DFT results

crystal; space group; functional; result
Sc3Au3Zn2Sn; Amm2, orthorhombic; HSE06 hybrid DFT; calculated energy band gap 0.0 eV
Ba2Fe2OSe2F2; I4/mmm, tetragonal; DFT (PBEsol); net magnetization 0.9 μ_B/atom